Hf3TiV6Mo4 (#8) was studied in r²SCAN, where its mean Ti–neighbor distance (14 nearest neighbors) equals 2.884 angstrom and its mean Hf–neighbor distance (14 nearest neighbors) equals 2.941 angstrom.